triclinic Co25Ba6S27 [P-1] was studied in r2SCAN, where its enthalpy of formation equals -0.81 eV per atom.

rhombohedral In3K2RbF12 [R-3m] was studied in r2SCAN, where its ab-plane hole mass equals 24 m_e and its hole effective mass along c equals 14 m_e.

Within r2SCAN+rVV10 shifted to the HSE06 gap, trigonal ThGaLiCl6 [P-31c] is found to have a long-wavelength refractive index of 1.82, an electronic part of the relative permittivity (εel) of 3.33, a real part of the complex refractive index at 589 nm of 1.87, a long-wavelength Δn of 0.010, a birefringence at 589 nm of 0.008 and an Abbe number of 28.

hexagonal AuZr4C2As [P-6m2] was studied in r2SCAN, where its wavelength of the dip in reflectivity equals 640 nm and its reflectance at the dip equals 27 %.

triclinic CuTi3V2P6O24 [P1] was studied in r2SCAN+U, where its atomic volume equals 12.1 Å³/atom.

trigonal In2Mg2CaBa [P-3m1] was studied in r2SCAN, where its average Bader volume of Ba equals 33.4 Å3, its average Bader volume of Ca equals 15.9 Å3, its average Bader volume of Mg equals 13.1 Å3 and its average Bader volume of In equals 56.2 Å3.

Within r2SCAN+U, orthorhombic V6CoBa7O21Cl4 [Cmcm] is found to have a hole effective mass along c of 6.8 m_e.

Within r2SCAN, cubic Al12ZnMg16 [I-43m] is found to have a nearest-neighbour Al–Al distance of 2.70 Å, a minimum magnesium–aluminum bond distance d_min of 2.89 Å and a minimum magnesium–zinc bond distance d_min of 3.00 Å.

Within r2SCAN, TiTaSb [I4/mmm] is found to have a minimum titanium–antimony bond distance d_min of 2.80 Å and a nearest-neighbour Ta–Ta distance of 2.86 Å.

rhombohedral AlNa2KH6 [R3] was studied in r2SCAN, where its average Bader volume of K equals 22.1 Å3, its average Bader volume of Na equals 9.9 Å3, its average Bader volume of Al equals 4.8 Å3 and its average Bader volume of H equals 14.7 Å3.

Within r2SCAN, tetragonal TlHg3Ba4 [I4/mmm] is found to have an atomic volume of 36.8 Å³/atom.

Within r2SCAN, rhombohedral NbTi3C2 [R-3m] is found to have an atomic volume of 13.4 Å³/atom.

Within r2SCAN, monoclinic Cu3RhNi4 [P2/c] is found to have a Rh atomic magnetic moment μ(Rh) of 0.50 μ_B.

Within r2SCAN, Rb3TcN3 [P21/c] is found to have a calculated direct band gap of 1.52 eV.

Within r2SCAN + spin-orbit coupling, PdGeTe3 [C2/m] is found to have a band gap Eg including spin-orbit coupling (r2SCAN) of 0.34 eV.

orthorhombic HgCaSrAs2 [Cmc21] was studied in r2SCAN + spin-orbit coupling, where its valence-band spin splitting equals 0.00 meV, its spin-splitting parameter α of the valence band equals 0.18 eV Å, its conduction-band spin splitting Δc equals 0.00 meV and its conduction band spin splitting parameter αc equals 0.23 eV Å.

Within r2SCAN, ScNbAs [Pnma] is found to have an ε″ (interband, 0.5 eV) of 22, an ε″ (interband, 0.75 eV) of 33, an ε″ (interband, 1 eV) of 25, an ε″ (interband, 1.25 eV) of 24, an ε″ (interband, 1.5 eV) of 23 and an ε″ (interband, 2 eV) of 22.

Within r2SCAN, orthorhombic Ir2WTa [Pmmm] is found to have a nearest-neighbour Ir–Ir distance of 2.74 Å, a minimum tungsten–iridium bond distance d_min of 2.76 Å and a minimum tantalum–iridium bond distance d_min of 2.80 Å.

rhombohedral HgCaLi2Cl6 [R3] was studied in r2SCAN, where its energy offset between the first and second valence bands equals 0.00 eV.

Within r2SCAN, Ni8Ga [I4/mmm] is found to have an elastic stiffness constant C11 of 368 GPa, an elastic stiffness constant C12 of 93.2 GPa, an elastic stiffness constant C13 of 172 GPa, an elastic stiffness constant C33 of 289 GPa, an elastic stiffness constant C44 of 134 GPa and an elastic stiffness constant C66 of 54.1 GPa.

Within r2SCAN, tetragonal Sc4BSeS2 [I-4m2] is found to have a mean net atomic charge of Sc from Bader analysis of 1.65 e, a mean net atomic charge of B from Bader analysis of -2.12 e, a mean net atomic charge of Se from Bader analysis of -1.46 e and a mean net atomic charge of S from Bader analysis of -1.51 e.

monoclinic TaTiLaO6 [C2] was studied in r2SCAN + spin-orbit coupling, where its valence-band spin splitting equals 20 meV, its conduction-band spin splitting Δc equals 9 meV and its conduction band spin splitting parameter αc equals 0.07 eV Å.

Within r2SCAN, tetragonal BeBa3ON2 [P4/mmm] is found to have an electron mass m* in the basal (ab) plane of 0.40 m_e and a me* along c of 2.1 m_e.

Within r2SCAN+rVV10, orthorhombic CH4CsN3 [Pnma] is found to have an enthalpy of formation of -0.41 eV per atom.